Computed values

LC-ωPBE run on a Si dangling bond (backed by two Ge and one O) near the interface of HfO2/SiO2 on Si0.75Ge0.25(001) strained to Si, 0.4 Å into the Si0.75Ge0.25 from interface 4, the lower (001) face of Si0.75Ge0.25 against SiO2, total charge 0, reaction: Si• + HF → Si-F + H (remark: one path at one site in one model; the molecule starts bonded to another atom; the released atom ends up bonded, not free; an end point may not be fully relaxed; the path dips below its start; not checked against measurements) finished: EIS relative to neutral DB + HF(g) = -0.63 eV